{"formula": "B2 MgSc", "sg": "Pm3̄m", "xc": "DFT-r2SCAN", "density of states N(E) averaged over approximately EF ± 0.4 eV [states/eV per atom]": 0.998}
{"formula": "Sn2Si3Ge5", "sg": "R3m", "xc": "DFT-PBEsol", "elastic constant C44 [GPa]": 37.66, "isotropic Poisson ratio (VRH)": 0.249, "calculated Vickers hardness (empirical relation) [GPa]": 5.877, "longitudinal wave velocity of the polycrystalline aggregate [km/s]": 4.965, "polycrystalline transverse sound velocity [km/s]": 2.869, "elastic-constant Debye temperature TD [K]": 328.5}
{"formula": "SrZrNi₂", "sg": "P4/mmm", "xc": "DFT-HSE06", "elastic constant C13 [GPa]": 29.93, "elastic constant C33 [GPa]": 142.0, "elastic constant C44 [GPa]": 19.58, "isotropic Poisson ratio (VRH)": 0.293, "longitudinal wave velocity of the polycrystalline aggregate [km/s]": 4.353, "polycrystalline transverse sound velocity [km/s]": 2.354}
{"formula": "RbCl₂", "sg": "C2/m", "xc": "DFT-HSE06", "V/N [Å³ per atom]": 37.7}
{"formula": "Ba₂SrO₃", "sg": "P3̄m1", "xc": "PET-OMAD-S (machine-learned potential)", "Hill shear modulus [GPa]": 41.14, "VRH-averaged elastic modulus E [GPa]": 104.5, "elastic constant C11 [GPa]": 126.9, "elastic constant C12 [GPa]": 48.05, "elastic constant C13 [GPa]": 50.50, "elastic constant C33 [GPa]": 127.7}
{"formula": "TaWS3Te", "sg": "P3m1", "xc": "AM05", "calculated band gap [eV]": 0.00}
{"formula": "Zr₃Ti₃Te₄", "sg": "Amm2", "case": "under uniaxial strain of -1% in the [100] direction", "xc": "HSE06+D3(BJ)", "strain energy per atom [meV/atom]": 1.719, "uniaxial stress (tension positive) [GPa]": -2.438}
{"formula": "Si₇C", "sg": "Amm2", "xc": "DFT-PBEsol", "density of states N(E) averaged over approximately EF ± 0.2 eV [states/eV per atom]": 0.114}
{"formula": "CsRbIn₂Br₆", "sg": "Cm", "xc": "PBEsol+D3", "remark": "doubtful: it includes the strain energy of another functional's geometry", "mixing enthalpy with respect to Imm2 CsInBr₃ and Imm2 RbInBr₃ [meV/atom]": -4.766}
{"formula": "AsTe2", "sg": "C2/m", "xc": "PET-OMat-S (machine-learned potential)", "V/N [Å³ per atom]": 30.1}
{"formula": "La2PdIrIn4", "sg": "Amm2", "xc": "DFT-PBEsol", "V/N [Å³ per atom]": 22.8}
{"formula": "Pd2Cl3F5", "sg": "Cm", "xc": "PET-MAD-S 1.6 (machine-learned potential)", "bulk elastic modulus [GPa]": 44}